{"compound": "wurtzite aluminum nitride", "space_group": "P63mc", "system": "Zr_Al, net magnetization 1 μB (q = 0), 2 μB (q = -1)", "method": "DFT-r2SCAN", "remark": "this method missed its lab check", "acceptor ionization energy (0/1-) [eV]": 4.65, "(0/1-) defect level below the bottom of the conduction band [eV]": 0.26}
{"compound": "Sn atom adsorbed on the surface of a freestanding 1T-SnSe2 monolayer", "method": "r2SCAN+rVV10 + spin-orbit coupling", "remark": "depends on the cell's size; a carrier spreads over the cell; such values missed their lab check", "(2+/1+) defect level above the top of the valence band [eV]": 0.12, "(2+/1+) defect level below the bottom of the conduction band [eV]": 0.95, "(+2/+1) transition level referenced to vacuum [eV]": -6.17, "(1+/0) defect level above the top of the valence band [eV]": 0.62, "donor ionization energy (1+/0) [eV]": 0.45, "(+1/0) transition level referenced to vacuum [eV]": -5.67}
{"compound": "Bi_Mo point defect in suspended monolayer 2H-MoS2", "method": "dielectric-dependent range-separated hybrid r2SCAN", "remark": "a charge is only barely stable; such values missed their lab check", "(1-/2-) defect level above the top of the valence band [eV]": 2.73, "(1-/2-) defect level below the bottom of the conduction band [eV]": 0.02, "(-1/-2) transition level referenced to vacuum [eV]": -3.93}
{"compound": "rutile TiO2", "space_group": "P42/mnm", "system": "Cr on Ti's site", "method": "G0W0@r2SCAN + r2SCAN relaxation energies", "remark": "less sure for a partly filled d or f shell; the host's gap is unsure; not converged with the cell's size; not checked against measurements", "(2+/1+) defect level above the top of the valence band [eV]": 0.58}
{"compound": "wurtzite zinc(II) oxide", "system": "N_O–F_O complex, lowest-energy configuration for each charge state", "method": "DFT-r2SCAN", "remark": "its two charges lie on unlike sites or axes; not checked against measurements", "(1+/0) defect level above the top of the valence band [eV]": 0.29, "pressure dependence of the (+1/0) level above EV, d(ET − EV)/dP [meV/GPa]": -6, "pressure coefficient of the depth of the (+1/0) charge transition level below the conduction band edge [meV/GPa]": 17}
{"compound": "4H-silicon carbide", "space_group": "P63mc", "system": "Mo_i", "method": "G0W0@r2SCAN + r2SCAN relaxation energies", "remark": "a lower state may be missing; less sure for a partly filled d or f shell; a charge may not be stable; an unsure finite-size correction; the host's gap may be too narrow; not converged with the cell's size; not checked against measurements", "(4+/3+) defect level above the top of the valence band [eV]": 0.02}
{"compound": "α-silicon nitride", "system": "Re_Si, at the 6c position, 4 × N at ⟨d⟩ = 1.74 Å", "method": "DFT-HSE06", "remark": "spin-orbit coupling matters here, and is left out; less sure for a partly filled d or f shell; the host's gap may be too narrow", "(2+/1+) defect level above the top of the valence band [eV]": 0.53, "(2+/1+) defect level below the bottom of the conduction band [eV]": 5.60, "(1+/0) defect level above the top of the valence band [eV]": 2.41, "donor ionization energy (1+/0) [eV]": 3.72, "acceptor ionization energy (0/1-) [eV]": 3.60, "(0/1-) defect level below the bottom of the conduction band [eV]": 2.53}
{"compound": "C_O in free-standing monolayer BiOCl", "method": "r2SCAN+rVV10 + spin-orbit coupling", "remark": "one charge is never the lowest in HSE06 (negative U); such values missed their lab check", "(2+/1+) defect level above the top of the valence band [eV]": 2.06, "(2+/1+) defect level below the bottom of the conduction band [eV]": 0.79, "(+2/+1) transition level referenced to vacuum [eV]": -5.68, "(1+/0) defect level above the top of the valence band [eV]": 1.63, "donor ionization energy (1+/0) [eV]": 1.21, "(+1/0) transition level referenced to vacuum [eV]": -6.10}